{"compound": "Si0.75Ge0.25(001)/SiO2 interface with Si0.75Ge0.25 pseudomorphically strained to Si", "system": "Si dangling bond (backed by two Si and one Ge, a centre of the Pb family) with P in place of the Si near the interface, in the Si0.75Ge0.25, 0.9 Å away from interface 1", "method": "HSE", "remark": "one site in one model; shallow levels aren't counted", "charge state stable throughout the band gap of Si0.75Ge0.25 [e]": 0.00}
{"compound": "O-vacancy center near the dielectric/semiconductor interface of HfO2/SiO2/s-Si0.75Ge0.25(001) (strained to Si)", "system": "in amorphous SiO2 on top of Si0.75Ge0.25(001), 2.8 Å away from their boundary, interface 1", "method": "r²SCAN", "remark": "one site in one model; shallow levels aren't counted", "charge state stable throughout the band gap of Si0.75Ge0.25 [e]": 0.00}